Simulation summary

one Si atom on free-standing graphene with a divacancy rebuilt as three pentagons and three heptagons was studied in r2SCAN+rVV10 (remark: r2SCAN+rVV10 missed the one such barrier measured; bonds of the sheet break open), where its energy barrier for passing through the sheet from the landing site equals 3.16 eV, its TS energy for crossing the sheet (free-atom reference) equals -0.03 eV and its saddle-point energy for passage through the sheet, relative to the pristine-sheet adatom equals 0.54 eV.

a single Si atom on a freestanding 1H-WS$_2$ monolayer with one S vacancy in the top surface was studied in HSE06-D3(BJ) on r2SCAN+rVV10 geometries (remark: r2SCAN+rVV10 missed the one such barrier measured; bonds of the sheet break open; the atom probably desorbs more easily than it passes; assumes that the spin changes freely; partly strain, at r2SCAN+rVV10's lattice constant), where its top-to-bottom penetration barrier from the landing site equals 4.42 eV and its E$_b$ (from below, from the landing site) equals 1.88 eV.